Formula, Symmetry, System, Functional, Remark, Result
PdNiGe2, P21/m, "(010) surface, 3.5 Å film", DFT (r2SCAN), -, electronic density of states near the Fermi level (within about 0.2 eV) 0.626 states/eV per atom
calcium zinc fluoride CaZnF5, C2/c, "Cd at the Zn position, 1-in-4 replacement", DFT (r2SCAN), -, substitution energy E_sub 0.88 eV
SrHfP2O8, C2/m, "Ge at the P position, 1-in-6 replacement", hybrid DFT (HSE06), -, length of lattice vector a 8.556 angstrom; cell length b 5.383 angstrom; cell parameter along the c axis 7.483 angstrom; average distance from the dopant site to its 4 nearest neighbors 1.747 angstrom; change in average atomic volume 1.994 %
Cr2Pd5Pt intermetallic, I4/mmm, -, DFT (LDA), not the ground state, Ku 2.921 MJ/m³; orbital moment m_orb of the most strongly magnetic element 0.038 μB; mixing energy relative to CrPt3 and CrPd3 in the Pm-3m structure -11.17 meV/atom; Poisson's ratio (Voigt–Reuss–Hill average) 0.312; longitudinal sound velocity vl (polycrystalline) 5.409 km s⁻¹; isotropic aggregate VS 2.825 km s⁻¹
indium gallium aluminum arsenide InGa2AlAs4, Pmm2, -, WC, -, calculated widest band gap in the vicinity of the Fermi level 0.472 eV; calculated E_LUMO − E_HOMO 0.472 eV
barium strontium iridium oxide Ba3SrIr2O9, P-3m1, -, MACE-MPA-0 (machine-learned potential), doubtful: the cell and its end members may not have kept one structure, mixing energy relative to Ba4Ir2O9 and Sr4Ir2O9 in the P-3m1 structure 12.81 meV/atom
ordered Sn0.5Ge0.5Te, Cmcm, -, hybrid DFT (HSE06), doubtful: it includes the strain energy of another functional's geometry, mixing energy relative to GeTe and SnTe in the I4/mmm structure 10.76 meV/atom
scandium molybdenum nitride Sc3MoN4, P2/c, "S at the N position (next to 1 Mo and 5 Sc), 1-in-16 replacement", HSE03, -, electronic density of states near the Fermi level (within about 0.4 eV) 0.138 states/eV per atom